Simulation summary

r2SCAN+U gives CuSbO3F (#2) a field gradient Vzz (Cu) of -12.4 ×10²¹ V/m², a field gradient's asymmetry (Cu) of 0.19, a quadrupole coupling size (Cu) of 65.9 MHz, a highest NQR line (Cu) of 33.2 MHz, a field gradient Vzz (Sb) of -19.1 ×10²¹ V/m² and a field gradient's asymmetry (Sb) of 0.25.
r2SCAN meta-GGA gives La2Pt6SnB (#166) a field gradient Vzz (La) of 7.06 ×10²¹ V/m², a field gradient's asymmetry (La) of 0.00, a quadrupole coupling size (La) of 35.2 MHz, a highest NQR line (La) of 7.54 MHz, a field gradient Vzz (Sn) of -12.1 ×10²¹ V/m² and a field gradient's asymmetry (Sn) of 0.00.
r2SCAN meta-GGA gives Ru2B3 (#194) (remark: metallic, and in good metals electrons carry most of the heat) an electronic thermal conductivity by Wiedemann Franz at 300 K of 140 W/(m K), a bulk over shear modulus of 1.67, a longitudinal sound speed of 8.27 km/s, a transverse sound speed of 4.77 km/s, a mean sound speed of 5.30 km/s, a Debye temperature of 749 K and a minimum lattice thermal conductivity of 2.2 W/(m K).
r2SCAN meta-GGA gives ScCu2Si3 (#12) a nearest neighbours (Cu–Si) of 2.25 Å and a nearest neighbours (Sc–Cu) of 2.86 Å.
r2SCAN meta-GGA predicts that RbRuF5 (#15) has an electron mass (along c) of 19 m_e.
r2SCAN+U gives FeGeSbO6 (#163) an energy above hull of 72 meV/atom, a density of 6.09 g/cm³ and a formation energy with spin-orbit coupling of -1.692 eV/atom.
r2SCAN+U gives CsPuSnCl6 (#149) a sizes of spin moments (with spin-orbit coupling, Pu) of 4.56 μB and a net spin moment (with spin-orbit coupling) of 4.85 μB per formula unit.
HSE06 hybrid DFT predicts that Tl2Mn3F8 (#12) has a calculated least direct gap of 4.38 eV and a calculated band gap with spin-orbit coupling of 4.13 eV.
r2SCAN meta-GGA predicts that CaRuGa (#129) has a nearest neighbours (Ru–Ga) of 2.48 Å and a nearest neighbours (Ca–Ru) of 3.00 Å.
HSE06 hybrid DFT gives Cu2ZnAlS4 (#121) a sizes of the largest moments within atomic spheres (Cu) of 0.23 μB.
r2SCAN meta-GGA predicts that Mg2SeS (P3m1) has a mean Bader charge (Mg) of 1.67 e, a mean Bader charge (Se) of -1.65 e and a mean Bader charge (S) of -1.69 e.
r2SCAN meta-GGA gives Pd7InGe2 (I4/mmm) an electrons per atom (filled shells, Ge 4s) of 1.4, a band centre from the Fermi level (filled shells, Ge 4s) of -9.62 eV, an electrons per atom (filled shells, Ge 4p) of 2.7 and a band centre from the Fermi level (filled shells, Ge 4p) of -4.33 eV.
r2SCAN+rVV10 predicts that In(NH3)2F3 (C2/m) has a hole mass (at 12° from the normal to the bc plane) of 1.1 m_e, a hole mass (at 12° from c) of 2.1 m_e and a hole mass (along b) of 12 m_e.
r2SCAN meta-GGA gives Y2Ir3Ge5 (#36) a resistivity times mean free path along worst axis of 60.5 ×10⁻¹⁶ Ω m².
r2SCAN meta-GGA gives Sc4TcTl3 (P4/mmm) an interband ε2 (3 eV) of 16 and an interband ε2 (5 eV) of 8.0.
r2SCAN meta-GGA predicts that LuPd2Si (#62) has a colour CIELAB (L*) of 77, a colour CIELAB (a*) of 0.00, a colour CIELAB (b*) of 4 and a colour CIELAB (C*) of 4.